Computed values

1. BiSbSeBr (R3̄m, #166), temperature: 300: Boltzmann equation in the hybrid HSE06+D3 (remark: relaxed again to a c axis 11% shorter than its try's) phonon ⟨Γ/ω⟩ at 300 K (HSE06, BTE) 1.85 %, proportion of lattice thermal conductivity due to interband phonon tunnelling at 300 K (Boltzmann transport, HSE06) 3.74 %
2. CaAu₆Bi₂ (P3m1, #156): r²SCAN+rVV10 G 26 GPa, Young's modulus 73 GPa
3. BaMg2Bi2 (P-3m1): r²SCAN+rVV10, Reuss's bound at 300 K BR (300 K, r2SCAN) 35.1 GPa
4. Sr₃WN₃ (P6₃/m, #176): Meep, on r²SCAN wire grid polarizer contrast ratio at 365 nm 10.1 dB, pass-axis transmittance of the wire grid at 365 nm 72 %
5. triclinic CaGe₂O₅: Boltzmann equation in r²SCAN fraction of the phonon thermal conductivity carried by interband tunneling at 300 K (r2SCAN BTE) 6.93 %, κph anisotropy ratio (max/min, 300 K, r2SCAN-BTE) 1.41, smallest principal value of the lattice thermal conductivity tensor at 300 K from the Boltzmann transport equation with r²SCAN 6.40 W m⁻¹ K⁻¹, average frequency-normalised phonon linewidth at 300 K (Boltzmann transport, r2SCAN) 1.69 %, directionally averaged lattice contribution to the thermal conductivity at 300 K (DFT, r2SCAN) 7.56 W m⁻¹ K⁻¹
6. ZrTe₄ (P4/mcc, #124): DFT-r2SCAN G 23 GPa, Young's modulus 54 GPa
7. TbCrTeO₆ (P3̄1c, #163), (101̄2) surface: r²SCAN+U (remark: 4f levels left out) ionization potential 5.33 eV
8. SrCaYRuO₆ (P2₁, #4), temperature: 300: DFT-r2SCAN fractional four-phonon contribution to the inverse lifetime of heat-carrying phonons at 300 K from Boltzmann transport theory at the r2SCAN level 10.0 %, Λ at κ_cum/κL = 0.5 (r2SCAN phonon BTE, 300 K) 35.3 nm
9. trirutile magnesium tantalate, (110) surface: DFT-r2SCAN ionization potential 7.95 eV
10. Sb₂Te₂S (R3̄m, #166), temperature: 600, bands: hse06, doping: 19: Boltzmann transport at a constant relaxation time (r²SCAN's bands fitted to HSE06's, with spin-orbit coupling) thermopower at 600 K for 10¹⁹ cm⁻³ hole doping within the constant scattering time approximation 267 uV/K, hole conductivity effective mass at 600 K and a carrier concentration of 10¹⁹ cm⁻³ 0.17 m₀, complexity factor at 600 K under 10¹⁹ cm⁻³ hole doping 3.8, power factor S²σ at optimal hole doping at 600 K for a relaxation time of 10 fs 51.3 μW/(cm K²), best-axis power factor S²σ at optimal hole doping at 600 K for a relaxation time of 10 fs 56.0 μW/(cm K²), peak σS² along the most favourable axis relative to σS² along the least favourable axis at equal p-type doping (600 K) 1.3
11. SrCa2V2O8 (R-3), temperature: 300: DFT-HSE06 HSE06 lattice thermal conductivity κ_lat in the c direction at 300 K from the phonon Boltzmann equation 1.93 W m⁻¹ K⁻¹
12. La₂GeCl₂ (R3̄m, #166): DFT-HSE06 calculated E_gap 0.70 eV